Computed values

La4Zr3ScBi2Sb2 (C2) was studied in PET-OMat-S (machine-learned potential) (remark: doubtful: the cell and its end members may not have kept one structure), where its excess enthalpy over a mechanical mixture of I4mm La2Sc2BiSb and I4mm La2Zr2BiSb equals 10.64 meV per atom.